Calculated properties

| compound | system | theory | remark | mean ICOHP per H-O bond, added H with 1 O neighbors [eV] | ⟨ICOBI⟩(H–O), added H, CN_O = 1 |
|---|---|---|---|---|---|
| initially bare α-Al2O3(1-102), after adsorbing 1.6 HBr per nm² | 1.22 nm² cell | r2SCAN+rVV10 | from a provisional projection | -8.54 | 0.69 |
| initially clean anatase TiO₂(001) after adsorption of 3.1 HCl/nm² | in-plane supercell area: 1.28 nm2 | r2SCAN+rVV10 | a rebuilt layer, which a real surface needn't reach; from a provisional projection; the starting surface has a lower form | -9.08 | 0.71 |